Calculated properties

At the HSE06 level, rhombohedral BaSr(SeO<sub>4</sub>)<sub>2</sub> (R-3) shows an optical permittivity ε<sub>opt</sub> of 2.72, an optical refractive index of 1.65, an optical anisotropy Δn of 0.033, a below-gap reflectance of 0.060 and a clamped-ion polarisability of 16.5 Å³ per formula unit.
At the HSE06 level, trigonal C<sub>6</sub>H<sub>15</sub>BrN<sub>3</sub>NaO<sub>3</sub> (P31c) shows an optical permittivity ε<sub>opt</sub> of 2.62, an optical refractive index of 1.62, an optical anisotropy Δn of 0.030, a below-gap reflectance of 0.056 and a clamped-ion polarisability of 20.2 Å³ per formula unit.
According to r2SCAN+U and HSE06, monoclinic MnAlF<sub>5</sub> (C2/c) has an optical permittivity ε<sub>opt</sub> of 2.04, an ε<sub>ion</sub> of 5.18, an optical refractive index of 1.43, an optical anisotropy Δn of 0.010, a below-gap reflectance of 0.031 and a clamped-ion polarisability of 5.16 Å³ per formula unit.
At the HSE06 level, BaSrZnWO6 (F-43m) shows an optical permittivity ε<sub>opt</sub> of 4.23, an optical refractive index of 2.06, an optical anisotropy Δn of 0.000, a below-gap reflectance of 0.119 and a clamped-ion polarisability of 16.1 Å³ per formula unit.
According to HSE06, hexagonal Ga<sub>2</sub>P<sub>3</sub>O<sub>9</sub>F<sub>3</sub> (P6<sub>3</sub>/m) has an optical permittivity ε<sub>opt</sub> of 2.37, an optical refractive index of 1.54, an optical anisotropy Δn of 0.035, a below-gap reflectance of 0.045 and a clamped-ion polarisability of 16.0 Å³ per formula unit.
According to r²SCAN, K3AlO3 (C2/m) has an optical permittivity ε<sub>opt</sub> of 2.60, an ε<sub>ion</sub> of 5.25, an optical refractive index of 1.61, an optical anisotropy Δn of 0.022, a below-gap reflectance of 0.055 and a clamped-ion polarisability of 9.96 Å³ per formula unit.
At the HSE06 level, cubic SrY<sub>2</sub>O<sub>4</sub> (Fd-3m) shows an optical permittivity ε<sub>opt</sub> of 3.30, an optical refractive index of 1.82, an optical anisotropy Δn of 0.000, a below-gap reflectance of 0.084 and a clamped-ion polarisability of 12.1 Å³ per formula unit.
At the HSE06 level, AgCrHfS4 (Cm) shows an optical permittivity ε<sub>opt</sub> of 7.73, an optical refractive index of 2.78, an optical anisotropy Δn of 0.402, a below-gap reflectance of 0.222 and a clamped-ion polarisability of 23.4 Å³ per formula unit.
At the HSE06 level, monoclinic CsHf<sub>2</sub>Br<sub>9</sub> (P2/c) shows an optical permittivity ε<sub>opt</sub> of 3.45, an optical refractive index of 1.86, an optical anisotropy Δn of 0.046, a below-gap reflectance of 0.090 and a clamped-ion polarisability of 42.5 Å³ per formula unit.
According to r²SCAN, α-ZrW<sub>2</sub>O<sub>8</sub> has an optical permittivity ε<sub>opt</sub> of 3.38, an ε<sub>ion</sub> of 8.08, an optical refractive index of 1.84, an optical anisotropy Δn of 0.000, a below-gap reflectance of 0.087 and a clamped-ion polarisability of 20.6 Å³ per formula unit.
According to HSE06, orthorhombic BaGdCuTe<sub>3</sub> (Cmcm) has an optical permittivity ε<sub>opt</sub> of 7.69, an optical refractive index of 2.77, an optical anisotropy Δn of 0.170, a below-gap reflectance of 0.221 and a clamped-ion polarisability of 30.8 Å³ per formula unit.
At the HSE06 level, cubic Ba<sub>2</sub>AlNbO<sub>6</sub> (Fm-3m) shows an optical permittivity ε<sub>opt</sub> of 4.33, an optical refractive index of 2.08, an optical anisotropy Δn of 0.000, a below-gap reflectance of 0.123 and a clamped-ion polarisability of 15.9 Å³ per formula unit.
At the r2SCAN+U and HSE06 level, AgNiF5 (C2/c) shows an optical permittivity ε<sub>opt</sub> of 4.32, an ε<sub>ion</sub> of 1.70, an optical refractive index of 2.08, an optical anisotropy Δn of 0.969, a below-gap reflectance of 0.123 and a clamped-ion polarisability of 11.6 Å³ per formula unit.
At the HSE06 level, SrAl4Sb2O12 (I4/m) shows an optical permittivity ε<sub>opt</sub> of 3.18, an optical refractive index of 1.78, an optical anisotropy Δn of 0.048, a below-gap reflectance of 0.079 and a clamped-ion polarisability of 21.1 Å³ per formula unit.
According to r2SCAN and r2SCAN+rVV10, rhombohedral HgP<sub>2</sub> (R3m) has an optical permittivity ε<sub>opt</sub> of 16.8, an ε<sub>ion</sub> of 0.93, an optical refractive index of 4.10, an optical anisotropy Δn of 1.108, a below-gap reflectance of 0.369 and a clamped-ion polarisability of 13.7 Å³ per formula unit.
According to HSE06, MnC4N6 (Pnnm) has an optical permittivity ε<sub>opt</sub> of 2.70, an optical refractive index of 1.64, an optical anisotropy Δn of 0.455, a below-gap reflectance of 0.059 and a clamped-ion polarisability of 14.7 Å³ per formula unit.